Simulation summary

Within r²SCAN ΔSCF on r²SCAN+rVV10 geometries, an N atom (bonded to 2 C and Ti) of intact adsorbed Ti(NMe2)4 on bare CoSi₂(111) slab whose topmost trilayer is Si–Co–Si (at a coverage of 0.91/nm²) (remark: not checked against measurements) is found to have an initial-state part of the N 1s shift (relative to N bonded to 2 C and Ti in gaseous Ti(NMe2)4, after adding the adsorbate-free surface's work function) of 2.35 eV.

The reaction PH3(g) + H* → PH2* + H2(g) (exchange with a surface group; the two bonds swap partners) at a surface Si atom on biaxially strained H-covered Si(001)-(2×1), ε = −3.0% (2.22 nm² surface cell) was studied in transition-state theory on rev-vdW-DF2//r²SCAN+rVV10 (remark: not checked against measurements), where its log10 of the number of barrier crossings per second per free site from the gas at 1 Torr, 400 °C equals -11.0, its log10 of the number of barrier crossings per second per free site from the gas at 1 Torr, 600 °C equals -7.8, its log10 of the number of barrier crossings per second per free site from the gas at 1 Torr, 800 °C equals -5.7 and its log10 of the number of barrier crossings per second per free site from the gas at 1 Torr, 1000 °C equals -4.2.